Computed values

At the r²SCAN level, Y$_{3}$Ni$_{6}$Al$_{2}$ intermetallic (Im$\bar{3}$m, #229) (after r2SCAN structural relaxation) shows a G/A (ballistic) across (001) of 0.275 ×10¹⁵ S/m², a G/A (ballistic) across (110) of 0.279 ×10¹⁵ S/m² and a G/A (ballistic) across (111) of 0.282 ×10¹⁵ S/m².
At the r²SCAN level, CaPd$_{5}$ intermetallic (P6/mmm, #191) (after r2SCAN structural relaxation) shows a G/A (ballistic) across (0001) of 0.902 ×10¹⁵ S/m², a G/A (ballistic) across (10$\bar{1}$0) of 0.616 ×10¹⁵ S/m², a G/A (ballistic) across (11$\bar{2}$0) of 0.631 ×10¹⁵ S/m² and a G/A (ballistic) across (10$\bar{1}$1) of 0.866 ×10¹⁵ S/m².
At the LAK level, B2 RuSc (after r2SCAN structural relaxation) shows a G/A (ballistic) across (001) of 1.00 ×10¹⁵ S/m², a G/A (ballistic) across (110) of 1.14 ×10¹⁵ S/m² and a G/A (ballistic) across (111) of 1.19 ×10¹⁵ S/m².
According to r²SCAN + SOC, LaGa$_{6}$ intermetallic (P4/nbm, #125) (after r2SCAN structural relaxation) has a G/A (ballistic) across (001) of 0.171 ×10¹⁵ S/m², a G/A (ballistic) across (100) of 0.275 ×10¹⁵ S/m², a G/A (ballistic) across (110) of 0.306 ×10¹⁵ S/m², a G/A (ballistic) across (101) of 0.248 ×10¹⁵ S/m² and a G/A (ballistic) across (111) of 0.280 ×10¹⁵ S/m².